DFT results

RP-structured Ba4Hf3O10, (001)-oriented film, -2% biaxial strain, Cmce by r2SCAN+rVV10 (remark: not checked against measurements) => effective coordination number of Hf 6, largest displacement of Hf from its ideal site 0.02 Å, largest displacement of O from its ideal site 0.18 Å